## a-SiCN:H (39 at.% H, Si36N22C28H54), reaction Si-C + HBr → Si-Br + H-C of one molecule with one Si-C bond, initial state with the molecule beside one typical 1.87 Å bond, which joins the target Si (neighbors: 1 N, 3 C) to the leaving C (neighbors: 2 H, 2 Si, angles to this bond 105°, 113° and 117°)
r2SCAN+rVV10 results
remark: the glass is a bond-switching model
separation between the Si under attack and the departing C: 1.87 Å
internuclear distance r between the attacked silicon and the bromine of the attacking molecule: 6.00 Å
distance between the Br of the molecule and the transferred H: 1.43 Å
C···H distance (leaving atom to transferred atom): 6.01 Å

## amorphous In-Ga-Zn oxide (In:Ga:Zn = 3:1:1), O atom (neighbours Zn at 1.95 Å (which has 4 O), In at 2.14 Å (5 O), In at 2.17 Å (5 O), In at 2.33 Å (6 O); 2.84 Å from the defect) at an O vacancy (charge +1; the missing O was bonded to 3 In and 1 Zn; nearest metals In at 2.1 Å, In at 2.3 Å, Zn at 2.6 Å, In at 2.7 Å and Zn at 2.9 Å)
LAK on r2SCAN geometries results
remark: a learned potential made the glass; it may ionize in a larger cell; this form is never the stable one in HSE06
atomic s spin population ρs in the PAW sphere: 0.012 electrons
np↑ − np↓ within the atomic PAW sphere: 0.045 electrons

## Rh(CH2CHCH2)2(CH2CHCH)* → Rh(CH2CHCH2)2* + CH2CHCH* reaction on silicon-terminated MnP-type RhSi(011) (axes b < a < c)
optB88-vdW//rev-vdW-DF2 results
remark: the same calculation in rev-vdW-DF2 missed its lab check; the saddle has no imaginary mode on a rigid slab; the barrier may be too low, as DFT didn't follow the whole path
forward activation barrier from the adsorbed reactant: 0.68 eV

## the intermediate in the aqueous cleavage of the Si-O bond of Si(OH)3-OB(OH)3⁻ (a cluster model of borosilicate glass) by HF2⁻, 3 further explicit waters, etchant at 1 mol/L, associative path; at this point: adduct
ωB97M-V/SMD//B3LYP-D4 results
remark: continuum solvation is poor at so high a charge
Wiberg bond index of the Si–O bond to the leaving group: 0.70
net atomic charge of the silicon centre from intrinsic atomic orbitals: 1.88 e
IAO charge on the leaving O: -0.91 e
Si-F WBO (newly formed bond): 0.39